compound & space group & theory & ε$_{elec}$ from r2SCAN \\
\hline
Na2BaZnV2O8 & P-3m1 & r2SCAN & 3.52 \\
rhombohedral KIO$_3$ & - & r2SCAN & 3.39 \\
double perovskite Cs$_2$NaInF$_6$ & - & r2SCAN & 2.27 \\
cubic Au1 Cs1 F6 & F$\bar{4}$3m & r2SCAN & 1.93 \\
trigonal F6 Ti1 Tl2 & P$\bar{3}$m1 & r2SCAN & 3.11 \\
cubic Ge1 Pt1 Zr1 & F$\bar{4}$3m & r2SCAN & 15.72 \\
rhombohedral Ba2 Bi1 In1 O6 & R$\bar{3}$ & r2SCAN & 5.53 \\
monoclinic Al2 La1 O6 Y1 & P2$_1$/c & r2SCAN & 4.11 \\